compound	space group	case	theory	remark	result
Ga5Al3N7As	P3m1	-	r2SCAN meta-GGA	-	calculated band gap Eg 0.00 eV
Ga3AlN3P	R3m	Cm-type order, 50% pairs of dissimilar atoms	AM05	doubtful: it includes the strain energy of another functional's geometry	total energy with respect to the R3m-ordered phase -0.011 meV per atom